Calculations on an isolated manganese adatom on the (111) surface of platinum subjected to 3% tensile biaxial strain with GGA-PBEsol yield a distance to the nearest Pt atom (at the easiest hop's saddle) of 2.39 Å, a height above the clean surface's outermost atom (at the easiest hop's saddle) of 1.74 Å, a Bader charge (at the easiest hop's saddle) of 0.81 e and a magnitude of its Hirshfeld spin moment (at the easiest hop's saddle) of 4.25 μB.